Computed values

Janus MoSSe homobilayer with atomic sequence Se-Mo-S-S-Mo-Se and stacking sequence AbA BcB from bottom to top, at -4% biaxial strain, sites lettered from the bottom, anions in capitals by rev-vdW-DF2 with spin-orbit coupling (remark: not checked against measurements) => VB1–VB2 splitting at K 64 meV, interlayer electrostatic potential difference (top minus bottom, averaged over each layer's atoms) -60.9 mV